According to LAK with a full core hole on r2SCAN geometries, an O atom (neighbours Zn at 1.90 Å (which has 4 O), In at 2.09 Å (6 O), In at 2.22 Å (6 O)) in amorphous indium-zinc oxide (5:1 In:Zn) (defect-free, melt-quenched sample 6, broadened by 1 eV, energy scale aligned to the experimental peak of ZnO) (remark: such values missed their lab check; a learned potential made the glass) has an O K-edge absorption onset at a cross section of 0.25 Mb of 530.96 eV, an intensity-weighted mean energy of the O K-edge absorption (528–548 eV) of 538.02 eV, a X-ray absorption peak energy Ep (O K edge, 1st of 3 peaks) of 533.4 eV, a photon energy of O K-edge absorption peak 2 of 3 of 536.4 eV and an O K-edge absorption peak energy (3rd of 3 peaks) of 538.9 eV. At the r2SCAN with half a core hole level, an O atom (of a hydroxyl; neighbours In at 2.07 Å (which has 5 O), In at 2.15 Å (6 O); H at 0.989 Å; 0.99 Å from the defect) at interstitial H (charge +1; as a hydroxyl; nearest metals Zn at 2.4 Å, In at 2.6 Å, In at 2.7 Å, In at 2.7 Å and Zn at 3.0 Å) in amorphous In-Zn oxide (In:Zn = 2:1) (1 eV broadening, energy scale calibrated to ZnO's measured peak) (remark: such values missed their lab check; a learned potential made the glass; includes a lasting rearrangement of the glass) shows an O K-edge absorption onset at a cross section of 0.25 Mb of 533.63 eV, an intensity-weighted mean energy of the O K-edge absorption (528–548 eV) of 539.87 eV, a X-ray absorption peak energy Ep (O K edge, 1st of 2 peaks) of 535.4 eV and a photon energy of O K-edge absorption peak 2 of 2 of 539.6 eV. According to r2SCAN with half a core hole, an O atom (neighbours Ga at 1.86 Å (which has 4 O), Ga at 1.86 Å (4 O), Ga at 1.90 Å (4 O)) in amorphous gallium-zinc oxide (5:1 Ga:Zn) (defect-free, melt-quenched sample 7, broadened by 1 eV, energy scale aligned to the experimental peak of ZnO) (remark: such values missed their lab check; a learned potential made the glass) has an O K-edge absorption onset at a cross section of 0.25 Mb of 533.46 eV, an intensity-weighted mean energy of the O K-edge absorption (528–548 eV) of 539.39 eV and an E_peak of the O K-edge absorption (single peak) of 537.8 eV. According to r2SCAN with half a core hole, an O atom (neighbours Ga at 1.79 Å (which has 4 O), Ga at 1.84 Å (4 O), In at 2.23 Å (6 O)) in a-InGaZnO₄ (cooling rate 3 K/ps) (defect-free, melt-quenched sample 5, broadened by 1 eV, energy scale aligned to the experimental peak of ZnO) (remark: such values missed their lab check; a learned potential made the glass) has an O K-edge absorption onset at a cross section of 0.25 Mb of 532.17 eV, an intensity-weighted mean energy of the O K-edge absorption (528–548 eV) of 539.26 eV, a X-ray absorption peak energy Ep (O K edge, 1st of 3 peaks) of 534.1 eV, a photon energy of O K-edge absorption peak 2 of 3 of 538.9 eV and an O K-edge absorption peak energy (3rd of 3 peaks) of 545.7 eV. According to r2SCAN with half a core hole, an O atom (neighbours Ga at 1.88 Å (which has 4 O), Zn at 1.96 Å (4 O), In at 2.09 Å (4 O)) in amorphous In-Ga-Zn oxide (In:Ga:Zn = 2:1:1) (defect-free, quenched sample 5, 1 eV broadening, energy scale calibrated to ZnO's measured peak) (remark: such values missed their lab check; a learned potential made the glass) has an O K-edge absorption onset at a cross section of 0.25 Mb of 531.60 eV, an intensity-weighted mean energy of the O K-edge absorption (528–548 eV) of 538.63 eV, a X-ray absorption peak energy Ep (O K edge, 1st of 3 peaks) of 533.1 eV, a photon energy of O K-edge absorption peak 2 of 3 of 536.4 eV and an O K-edge absorption peak energy (3rd of 3 peaks) of 538.7 eV. According to r2SCAN with a full core hole, an O atom (neighbours Ga at 1.87 Å (which has 5 O), Ga at 1.88 Å (4 O), Ga at 1.96 Å (4 O); 2.87 Å from the defect) at an O vacancy (charge +2; the missing O was bonded to 2 In and 2 Ga; nearest metals Ga at 2.0 Å, In at 2.4 Å, In at 3.0 Å, Ga at 3.1 Å and In at 3.3 Å) in amorphous indium-gallium oxide (1:5 In:Ga) (convolved with a 1 eV broadening function, energies calibrated on the observed peak of ZnO) (remark: such values missed their lab check; a learned potential made the glass; includes a lasting rearrangement of the glass) has an O K-edge absorption onset at a cross section of 0.25 Mb of 532.41 eV, an intensity-weighted mean energy of the O K-edge absorption (528–548 eV) of 538.77 eV, a X-ray absorption peak energy Ep (O K edge, 1st of 3 peaks) of 534.1 eV, a photon energy of O K-edge absorption peak 2 of 3 of 536.8 eV and an O K-edge absorption peak energy (3rd of 3 peaks) of 538.3 eV. According to LAK with a full core hole on r2SCAN geometries, an O atom (neighbours Zn at 1.99 Å (which has 4 O), In at 2.14 Å (6 O), In at 2.17 Å (6 O), In at 2.17 Å (5 O)) in amorphous In-Zn oxide (In:Zn = 1:2) (defect-free, quenched sample 1, 1 eV broadening, energy scale calibrated to ZnO's measured peak) (remark: such values missed their lab check; a learned potential made the glass) has an O K-edge absorption onset at a cross section of 0.25 Mb of 531.79 eV, an intensity-weighted mean energy of the O K-edge absorption (528–548 eV) of 538.48 eV, a X-ray absorption peak energy Ep (O K edge, 1st of 2 peaks) of 534.5 eV and a photon energy of O K-edge absorption peak 2 of 2 of 538.6 eV. At the LAK with a full core hole on r2SCAN geometries level, the mean spectrum of 8 random O atoms in amorphous Ga₂O₃ (defect-free, melt-quenched sample 6, broadened by 1 eV, energy scale aligned to the experimental peak of ZnO) (remark: such values missed their lab check; a learned potential made the glass) shows an O K-edge absorption onset at a cross section of 0.25 Mb of 532.76 eV, an intensity-weighted mean energy of the O K-edge absorption (528–548 eV) of 538.79 eV and an E_peak of the O K-edge absorption (single peak) of 534.7 eV. According to LAK with a full core hole on r2SCAN geometries, an O atom (neighbours Zn at 1.98 Å (which has 4 O), Zn at 1.98 Å (4 O), In at 2.18 Å (6 O), In at 2.18 Å (6 O)) in amorphous indium-zinc oxide (1:5 In:Zn) (defect-free, melt-quenched sample 3, broadened by 1 eV, energy scale aligned to the experimental peak of ZnO) (remark: such values missed their lab check; a learned potential made the glass) has an O K-edge absorption onset at a cross section of 0.25 Mb of 531.98 eV, an intensity-weighted mean energy of the O K-edge absorption (528–548 eV) of 538.56 eV, a X-ray absorption peak energy Ep (O K edge, 1st of 3 peaks) of 533.6 eV, a photon energy of O K-edge absorption peak 2 of 3 of 537.3 eV and an O K-edge absorption peak energy (3rd of 3 peaks) of 539.7 eV. According to r2SCAN with a full core hole, an O atom (neighbours Ga at 1.85 Å (which has 4 O), Zn at 1.90 Å (4 O), Ga at 1.93 Å (3 O); 3.07 Å from the defect) at an O vacancy (charge 0; the missing O was bonded to 1 Ga and 2 Zn; nearest metals Zn at 1.6 Å, Ga at 1.6 Å, Zn at 2.1 Å, Zn at 3.3 Å and Ga at 3.3 Å) in a-InGaZnO (In:Ga:Zn = 1:1:2) (convolved with a 1 eV broadening function, energies calibrated on the observed peak of ZnO) (remark: such values missed their lab check; a learned potential made the glass; includes a lasting rearrangement of the glass) has an O K-edge absorption onset at a cross section of 0.25 Mb of 532.08 eV, an intensity-weighted mean energy of the O K-edge absorption (528–548 eV) of 538.63 eV, a X-ray absorption peak energy Ep (O K edge, 1st of 2 peaks) of 536.1 eV and a photon energy of O K-edge absorption peak 2 of 2 of 539.3 eV. According to r2SCAN with half a core hole, an O atom (neighbours In at 2.07 Å (which has 5 O), In at 2.10 Å (5 O), In at 2.18 Å (5 O), In at 2.46 Å (6 O)) in amorphous In-Ga-Zn oxide (In:Ga:Zn = 5:1:3) (defect-free, quenched sample 5, 1 eV broadening, energy scale calibrated to ZnO's measured peak) (remark: such values missed their lab check; a learned potential made the glass) has an O K-edge absorption onset at a cross section of 0.25 Mb of 531.31 eV, an intensity-weighted mean energy of the O K-edge absorption (528–548 eV) of 538.40 eV, a X-ray absorption peak energy Ep (O K edge, 1st of 2 peaks) of 533.0 eV and a photon energy of O K-edge absorption peak 2 of 2 of 537.5 eV. According to r2SCAN with half a core hole, an O atom (neighbours Ga at 1.85 Å (which has 4 O), Zn at 1.90 Å (4 O), Zn at 1.91 Å (4 O)) in a-InGaZnO (In:Ga:Zn = 1:3:2) (defect-free, melt-quenched sample 6, broadened by 1 eV, energy scale aligned to the experimental peak of ZnO) (remark: such values missed their lab check; a learned potential made the glass) has an O K-edge absorption onset at a cross section of 0.25 Mb of 532.44 eV, an intensity-weighted mean energy of the O K-edge absorption (528–548 eV) of 539.08 eV, a X-ray absorption peak energy Ep (O K edge, 1st of 5 peaks) of 535.9 eV, a photon energy of O K-edge absorption peak 2 of 5 of 538.1 eV, an O K-edge absorption peak energy (3rd of 5 peaks) of 542.7 eV and a X-ray absorption peak energy Ep (O K edge, 4th of 5 peaks) of 545.2 eV.